Task: estimate the r2SCAN+U result for monoclinic CrP<sub>4</sub>O<sub>12</sub> (space group C2/c).
Answer: dE_g/dP -47.0 meV/GPa, calculated slope of E<sub>g</sub> versus the natural logarithm of volume 0.83 eV, calculated a<sub>V</sub> (lowest direct gap) 0.80 eV, volume scaling exponent of the magnetic moment 0.75 and bulk modulus (K) 17.7 GPa

Task: estimate the r2SCAN result for NaCdAs (space group Pnma).
Answer: dE_g/dP 69.4 meV/GPa, calculated slope of E<sub>g</sub> versus the natural logarithm of volume -3.03 eV, calculated a<sub>V</sub> (lowest direct gap) -3.03 eV and bulk modulus (K) 43.7 GPa